Simulation summary

bare W(110) slab, surface W atom (bonded to 10 W, and to N of the adsorbate; 0.1 Å above the adsorbate-free surface's top heavy atom; one of 2 alike) beside intact adsorbed NO, θ = 0.88 nm⁻² by r²SCAN ΔSCF on r²SCAN+rVV10 geometries (remark: its lab check passed, but had no case like this; at best metastable, as a reacted form is lower) → core-level W 4f7/2 binding energy (from the Fermi level, calibrated to one measured line) 31.24 eV, core-level W 4f7/2 binding-energy shift (relative to the substrate's own line) -0.15 eV, initial-state part of the W 4f7/2 shift (relative to the substrate's own line) -0.01 eV, final-state (screening) part of the W 4f7/2 shift (relative to the substrate's own line) -0.14 eV